DFT results

Task: estimate the HSE06 on r2SCAN geometries result for the intrinsic stacking fault on (111) in CdTe in F-43m (under 3% tensile strain along the plane's normal, counting the work against that constant stress).
Answer: electron potential-energy step across the fault, towards the cation face 0.011 eV